Calculated properties

B2GP-PLYP-D3(BJ)//ωB97X-D3(BJ) gives the gas-phase dissociative ionization e⁻ + ScEt2(OH) → ScEt2 + OH⁺ + 2 e⁻ (remark: not checked against measurements) a 0 K thermochemical limit for the reaction of 18.66 eV.
PBE0-D3(BJ)//ωB97X-D3(BJ) predicts that the gas-phase dissociative ionization e⁻ + Cu(thd)2 → Cu(thd) + thd⁺ (rearranged) + 2 e⁻ (thd: 2,2,6,6-tetramethyl-3,5-heptanedionato) (remark: not checked against measurements) has a 0 K thermochemical limit for the reaction of 9.48 eV.
r2SCAN-D4//ωB97X-D3(BJ) predicts that the gas-phase dissociative ionization e⁻ + NiF(iPr-amd) → NiF⁺ + iPr-amd + 2 e⁻ (iPr-amd: N,N'-diisopropylacetamidinato) (remark: not checked against measurements) has a 0 K thermochemical limit for the reaction of 13.27 eV.
r2SCAN-D4//ωB97X-D3(BJ) gives the gas-phase dissociative ionization e⁻ + TeCl(OSiMe3) → TeCl + OSiMe3⁺ (rearranged) + 2 e⁻ (remark: not checked against measurements) a 0 K thermochemical limit for the reaction of 8.82 eV.
PBE0-D3(BJ)//ωB97X-D3(BJ) predicts that the gas-phase ion-pair formation e⁻ + Bi(NMe2)3 → Bi(NMe2)2⁻ + NMe2⁺ (rearranged) + e⁻ (remark: not checked against measurements) has a 0 K thermochemical limit for the reaction of 6.49 eV.
CCSD(T)//ωB97X-D3(BJ) predicts that the gas-phase dissociative electron attachment e⁻ + BCl2(dmp) → BCl2⁻ + dmp (dmp: 3-dimethylaminopropyl) (remark: not checked against measurements) has a 0 K thermochemical limit for the reaction of 4.06 eV.
CCSD(T)//ωB97X-D3(BJ) predicts that the gas-phase dissociative ionization e⁻ + Hf(NH2)3(NMe2) → Hf(NH2)3 + NMe2⁺ (rearranged) + 2 e⁻ (remark: not checked against measurements) has a 0 K thermochemical limit for the reaction of 9.82 eV.
B2GP-PLYP-D3(BJ)//ωB97X-D3(BJ) predicts that the gas-phase dissociative ionization e⁻ + TiCl4(thf) → TiCl3(thf)⁺ + Cl + 2 e⁻ (thf: tetrahydrofuran) (remark: not checked against measurements) has a 0 K thermochemical limit for the reaction of 10.02 eV.
r2SCAN-D4//ωB97X-D3(BJ) predicts that the gas-phase DEA pathway from V(NCO)4 to the fragment anion NCO⁻ and its neutral counterpart V(NCO)3 (remark: not checked against measurements; a structure keeps a stray imaginary mode) has a 0 K thermochemical limit for the reaction of 0.29 eV.
r2SCAN-D4//ωB97X-D3(BJ) predicts that the gas-phase ion-pair formation e⁻ + MnCp(CO)2(PF3) → Mn(CO)2(PF3)⁺ + Cp⁻ + e⁻ (remark: not checked against measurements; the double hybrid and the other functionals disagree) has a 0 K thermochemical limit for the reaction of 10.45 eV.
CCSD(T)//ωB97X-D3(BJ) gives the gas-phase dissociative electron attachment e⁻ + La(NH2)(NMe2)2 → La(NH2)(NMe2) + NMe2⁻ (remark: not checked against measurements) a 0 K thermochemical limit for the reaction of 2.97 eV.
CCSD(T)//ωB97X-D3(BJ) predicts that gas-phase negative ion formation via e⁻ + PtBr2(CO)2 → PtBr(CO)2 + Br⁻ (remark: not checked against measurements) has a 0 K thermochemical limit for the reaction of -0.39 eV.
ωB97M-V//ωB97X-D3(BJ) predicts that gas-phase electron-impact dissociative ionization of Mo(CO)5·THF to neutral Mo(CO)5 + THF⁺, with 2 electrons outgoing (thf: tetrahydrofuran) (remark: not checked against measurements) has a 0 K thermochemical limit for the reaction of 10.29 eV.
CCSD(T)//ωB97X-D3(BJ) predicts that electron ionization of gaseous WCl5(NH2) with neutral loss of WCl5 to leave NH2⁺ and 2 free electrons (remark: not checked against measurements; some of this molecule's thresholds have a large triples correction) has a 0 K thermochemical limit for the reaction of 13.48 eV.
PBE0-D3(BJ)//ωB97X-D3(BJ) predicts that the gas-phase dissociative electron attachment e⁻ + TeMePh → TePh⁻ + CH3 (remark: not checked against measurements) has a 0 K thermochemical limit for the reaction of 0.11 eV.
CCSD(T)//ωB97X-D3(BJ) predicts that the gas-phase dissociative electron attachment e⁻ + SnEt2Cl2 → SnEtCl2 + C2H5⁻ (remark: not checked against measurements) has a 0 K thermochemical limit for the reaction of 3.01 eV.
CCSD(T)//ωB97X-D3(BJ) gives the MoCl4(SH) + Cl⁺ + 2e⁻ channel in the electron ionization of gas-phase MoCl5(SH) (remark: not checked against measurements; some of this molecule's thresholds have a large triples correction) a 0 K thermochemical limit for the reaction of 14.04 eV.
r2SCAN-D4//ωB97X-D3(BJ) predicts that the gas-phase dissociative ionization e⁻ + ScH(iPr)2 → ScH(iPr) + iPr⁺ + 2 e⁻ (remark: not checked against measurements) has a 0 K thermochemical limit for the reaction of 9.97 eV.
CCSD(T)//ωB97X-D3(BJ) gives the gas-phase dissociative electron attachment e⁻ + GeMe2(iPr) → GeMe2⁻ + iPr (remark: not checked against measurements) a 0 K thermochemical limit for the reaction of 1.29 eV.
CCSD(T)//ωB97X-D3(BJ) gives the gas-phase dissociative ionization e⁻ + GaMe(SMe) → GaMe + SMe⁺ (rearranged) + 2 e⁻ (remark: not checked against measurements) a 0 K thermochemical limit for the reaction of 9.66 eV.
PBE0-D3(BJ)//ωB97X-D3(BJ) gives the gas-phase dissociative electron attachment e⁻ + Pt(OH)(Me-amd) → Pt(OH)⁻ + Me-amd (Me-amd: N,N'-dimethylacetamidinato) (remark: not checked against measurements) a 0 K thermochemical limit for the reaction of 2.10 eV.
CCSD(T)//ωB97X-D3(BJ) predicts that the gas-phase ion-pair formation e⁻ + BMe2(dmae) → BMe(dmae)⁺ + CH3⁻ + e⁻ (dmae: 2-dimethylaminoethoxo) (remark: not checked against measurements) has a 0 K thermochemical limit for the reaction of 7.79 eV.
B2GP-PLYP-D3(BJ)//ωB97X-D3(BJ) predicts that the gas-phase dissociative ionization e⁻ + Mg(SiMe3)Cl → MgCl⁺ + SiMe3 + 2 e⁻ (remark: not checked against measurements) has a 0 K thermochemical limit for the reaction of 10.14 eV.
PBE0-D3(BJ)//ωB97X-D3(BJ) predicts that the gas-phase ion-pair formation e⁻ + Ni(OH)(dmamp) → Ni(OH)⁻ + dmamp⁺ (rearranged) + e⁻ (dmamp: 1-dimethylamino-2-methyl-2-propoxo) (remark: not checked against measurements; a ground state's spin is unsure) has a 0 K thermochemical limit for the reaction of 8.09 eV.
CCSD(T)//ωB97X-D3(BJ) predicts that the gas-phase dissociative ionization e⁻ + MgCp(iPr) → MgCp + iPr⁺ + 2 e⁻ (remark: not checked against measurements) has a 0 K thermochemical limit for the reaction of 9.68 eV.
ωB97M-V//ωB97X-D3(BJ) gives the gas-phase ion-pair formation e⁻ + V(SMe)4 → V(SMe)3⁺ (rearranged) + SMe⁻ + e⁻ (remark: not checked against measurements) a 0 K thermochemical limit for the reaction of 8.00 eV.
B2GP-PLYP-D3(BJ)//ωB97X-D3(BJ) predicts that the gas-phase dissociative ionization e⁻ + NbCl5(NMe3) → NbCl4(NMe3)⁺ + Cl + 2 e⁻ (remark: not checked against measurements) has a 0 K thermochemical limit for the reaction of 9.86 eV.
CCSD(T)//ωB97X-D3(BJ) predicts that the gas-phase dissociative ionization e⁻ + La(SiMe3)Cl2 → La(SiMe3)Cl + Cl⁺ + 2 e⁻ (remark: not checked against measurements) has a 0 K thermochemical limit for the reaction of 18.39 eV.
ωB97M-V//ωB97X-D3(BJ) gives gas-phase electron-attachment dissociation of AlCl2[N(SiMe3)2] into AlCl2 + [N(SiMe3)2]⁻ (hmds: bis(trimethylsilyl)amido) (remark: not checked against measurements) a 0 K thermochemical limit for the reaction of 2.34 eV.
CCSD(T)//ωB97X-D3(BJ) predicts that gas-phase negative ion formation via e⁻ + HfF4(PH3) → HfF3(PH3) + F⁻ (remark: not checked against measurements) has a 0 K thermochemical limit for the reaction of 3.70 eV.
PBE0-D3(BJ)//ωB97X-D3(BJ) predicts that the gas-phase dissociative electron attachment e⁻ + SeMePh → SeMe⁻ + Ph (remark: not checked against measurements) has a 0 K thermochemical limit for the reaction of 1.48 eV.
CCSD(T)//ωB97X-D3(BJ) gives the gas-phase dissociative ionization e⁻ + SiF2(OtBu) → SiF(OtBu)⁺ + F + 2 e⁻ (remark: not checked against measurements) a 0 K thermochemical limit for the reaction of 13.64 eV.